Simulation summary

* GdYP2 (R-3m): PBEsol+U net magnetic moment μ 1.75 μB/atom
* MgLa2TiO6 (P21/c), uniaxially strained by +3% along [100], zero transverse strain: hybrid DFT (HSE06) calculated direct band gap 4.680 eV
* WTaSTe3 (P3m1): rev-vdW-DF2 lattice parameter a 3.491 Å, cell length c 13.66 Å, theoretical density 8.979 g/cm3, average nearest-neighbor distance 2.672 Å, d_min(S–first shell) 2.471 Å, longest S bond length in the first coordination shell 2.471 Å
* SnGeO4 (Cmmm), +3% [001] uniaxial strain: rigid-ion Morse (force field) volume 10.8 Å³ per atom
* KLi6BiO6 (R-3m), +0.5% [1-100] uniaxial strain: DFT-PBE m_h* (harmonic average over directions) 1.734 m_0, E(ε) − E(0) 0.056 meV per atom, uniaxial stress (+ tensile, − compressive) 0.491 GPa
* BaHfNi4Al6 (P6/mmm), -3% uniaxial strain along [1-100]: LDA (VWN) DOS near E_F (about ±0.4 eV) 0.557 states/eV per atom
* FeSe (Cmme), +1.5% uniaxial strain along [010]: rev-vdW-DF2 net magnetic moment μ 0.00 μB/atom
* Li2TaNbO6 (R3), +0.8% (0001) biaxial strain: AM05 calculated energy gap 3.35 eV